Q: What does RPBE give for F diffusion along the Σ7 (321)[-111] symmetric tilt grain boundary in bcc Mo (remark: the same calculation in r2SCAN missed its lab check)?
A: The energy of substitutional F relative to the lowest-energy F configuration there is 0.76 eV and the excess energy of F on an interstitial site over the most favorable F configuration there is 0.00 eV.